Hg4CBr4 (No. 139) / LDA (remark: doubtful) / density of states within about 0.2 eV of the Fermi level: 0.207 states/eV per atom
Ni2SbBr (No. 187) / r²SCAN (remark: doubtful: it relaxed to a cell whose proportions differ from the given one's by over 8%) / density of states within about 0.2 eV of the Fermi level: 0.566 states/eV per atom / mean Fermi velocity: 3.808 10⁵ m/s
Au2In3 intermetallic (No. 12), on the lattice of Cu2In3 / r2SCAN+rVV10 / density of states within about 0.2 eV of the Fermi level: 0.313 states/eV per atom
NbMo3 (Cmmm), +2% uniaxial strain along [010], other dimensions held / GGA-PBEsol / density of states within about 0.2 eV of the Fermi level: 0.513 states/eV per atom / mean Fermi velocity: 7.086 10⁵ m/s / energy relative to the unstrained cell: 7.203 meV/atom / uniaxial stress, positive in tension: 7.376 GPa
ordered Sn2.5Ge1.5Pb (No. 8) / GGA-PBEsol / density of states within about 0.2 eV of the Fermi level: 0.121 states/eV per atom
LaAuSn intermetallic (No. 186), on the lattice of LaAuGe / r²SCAN (remark: doubtful) / density of states within about 0.2 eV of the Fermi level: 0.264 states/eV per atom
ruthenium nickel silicide Ru2NiSi6 (No. 139), on the lattice of Co2NiSi6 / r²SCAN / density of states within about 0.2 eV of the Fermi level: 0.381 states/eV per atom
MnSnNBi (No. 156) / r²SCAN (remark: not the ground state) / density of states within about 0.2 eV of the Fermi level: 0.363 states/eV per atom / mean Fermi velocity: 5.496 10⁵ m/s / spin polarisation near the Fermi level: 6.49 % / largest spin moment on one atom: 4.071 μB